ordered HfS0.5Se1.5 (space group P3m1); rev-vdW-DF2; bulk modulus: 37 GPa
Cs2BrI (space group P4/mmm); PBEsol; bulk modulus: 11 GPa
TaTiSi2 (space group P2_1/m); MACE-MPA-0 (machine-learned potential); bulk modulus: 171 GPa
Ga2AlAs3 (space group Imm2); PBEsol; bulk modulus: 70 GPa
simple cubic Bi (space group Pm-3m); PBEsol; bulk modulus: 53 GPa; vs experiment: Bi (R-3m): bulk modulus 31.6 GPa
Ga2AlP2As (space group P3m1); PBE; bulk modulus: 73 GPa
Ag; AM05; bulk modulus: 115 GPa; vs experiment: bulk modulus 103.6 GPa
TaNbN (space group P4/nmm); PBEsol; bulk modulus: 276 GPa
Nb; PBEsol; bulk modulus: 180 GPa; vs experiment: bulk modulus 171 GPa (bcc)
CuAu-type In0.5Ga0.5As; PBEsol; bulk modulus: 61 GPa
monteponite (CdO); PBEsol (remark: doubtful); bulk modulus: 147 GPa; vs experiment: bulk modulus 140 GPa
KLaSn2O6 (space group Pmm2); r2SCAN; bulk modulus: 168 GPa